DFT results

Crystal  Space group  Theory  D(EF) [per eV per atom]
Mg2PtGa2  C2/m  DFT-r2SCAN  0.32
ordered TiIn0.75Al0.25  P4/mmm  DFT-r2SCAN  0.62
Zr3Ir2AuZn3  P-62m  DFT-r2SCAN  0.51
La2Rh3PdGa4  P-4m2  DFT-r2SCAN  0.55
HfRuB4  Cmmm  DFT-r2SCAN  0.23
SrNiAl4  Pmma  DFT-r2SCAN  0.27
Sc3PdAg2  P4/mmm  DFT-r2SCAN  0.69
VRh  Cmmm  DFT-r2SCAN  0.50
Ir2Cu3  R-3m  DFT-r2SCAN  0.71
Ba4Nb3O10  I4/mmm  DFT-r2SCAN  0.26
Ti4Mo2Al3C3  C2/c  DFT-r2SCAN  0.34
Sr2Ag3GaAl4  P-4m2  DFT-r2SCAN  0.43